First-principles data

compound, space group, system, theory, remark, formation energy [eV per atom], measured
Sc8Si, I4/mmm, -, HSE06, -, -0.09, -
Zr₂MoAu, #123, -, RPA@r2SCAN, -, -0.33, -
Si₅Te₆, #12, -, PBEsol, -, 0.09, -
SrMg₂Cd₂, #139, -, rev-vdW-DF2, doubtful: it includes the strain energy of another functional's geometry, -0.24, -
PbHg₂SeTe₂, #8, -, PBEsol, -, -0.15, -
Mg₂Cu₃Si, #166, -, MS-PBEl, -, -0.22, -
Hf₅MoC₄N₂, #12, -, PET-OMat-S (machine-learned potential), -, -1.16, -
Hf₇W₆O₃₀, #143, -, BLYP, -, -2.99, -
CaCrMnP₂, #119, -, MS-PBEl, doubtful: it includes the strain energy of another functional's geometry, -0.64, -
MgMn₂Hg₂Te₅, #8, FM spin arrangement, PBEsol, -, -0.18, -
Au₃CuIn₂, #156, -, PBEsol, -, 0.01, -
Cu₅Ni₃, #65, -, PBEsol, -, 0.03, -
HfTa₄C₄P, #139, -, SCAN+rVV10, doubtful: it includes the strain energy of another functional's geometry, -0.50, -
Mg7Se5Te2, R3m, -, r2SCAN, -, -1.33, -
AgCdSbSe₂, #11, -, MS-PBEl, -, -0.08, -
ordered Zr₀.₇₅Ti₀.₂₅Bi, #156, -, rSCAN, -, -0.31, -
Mg₄Ag₃, #139, -, PET-OMAD-S (machine-learned potential), -, -0.21, -
Ta5W4Al, P4/mmm, -, rVV10, doubtful: it includes the strain energy of another functional's geometry, -0.10, -
RuS₂, #194, -, r2SCAN+D3(BJ), -, -0.28, RuS2 (Pa-3): formation enthalpy = -197 kJ/mol (single crystal)
Hf3Pt, Pm-3n, -, WC, -, -0.54, -
Si₂Te, #63, -, rVV10, -, 0.04, -
Li₃RhH₆, #12, -, HSE06, doubtful: it includes the strain energy of another functional's geometry, -0.48, -
TiGaF6, R-3, -, PBEsol, -, -2.95, -
Ti₂Ta₂CoAl₇, #44, -, PET-OMat-S (machine-learned potential), -, -0.33, -
Mg₂AgAlS₄, #40, -, r2SCAN, -, -1.26, -
GeSiCSn, Pmm2, -, PET-OMat-S (machine-learned potential), -, 0.47, -
Mg5Zr3, I4/mmm, -, SOGGA11, -, 0.09, -
ordered Hg₀.₄Zn₀.₆S₀.₂Te₀.₈, #160, -, LDA, doubtful: it includes the strain energy of another functional's geometry, -0.18, -
TmAgSe2, P-421m, -, PBEsol, -, -1.09, -
α-HgS, -, -, PET-MAD-S 1.6 (machine-learned potential), doubtful: it includes the strain energy of another functional's geometry, -0.26, "formation enthalpy = -58.2 kJ/mol (298 K, red form)"
Ta₅WCr₄, #123, -, AM05, doubtful: it includes the strain energy of another functional's geometry, -0.01, -
PtPdSe₃S, #12, "P-1-ordered, unlike-pair fraction 46%", rev-vdW-DF2, doubtful: it relaxed to a cell whose proportions differ from the given one's by over 8%, -0.35, -